Q: What does HSE06 give for the point defect V_F (q = 0) (site 2 of 3) in MgAuF5 in P-1 (28 atoms per supercell)?
A: The calculated gap between filled and empty levels is 2.855 eV, the net spin moment of the cell is 1 μB and the largest spin moment on one atom is 0.509 μB.

Task: estimate the HSE06 result for the point defect V_Se (q = 0) in Pb4S3Se in Cmmm (32 atoms per supercell).
Answer: calculated gap between filled and empty levels 0.049 eV

Task: estimate the r²SCAN+D3(BJ)-ATM result for the point defect Ir_W in wolframite-type magnesium tungsten oxide in P2/c (1 in every 8 substituted).
Answer: calculated gap between filled and empty levels 1.142 eV

Q: What does PBEsol give for the point defect O_i (q = 0) in SnGeSi6 in P3m1 (32 atoms per supercell)?
A: The calculated gap between filled and empty levels is 0.000 eV.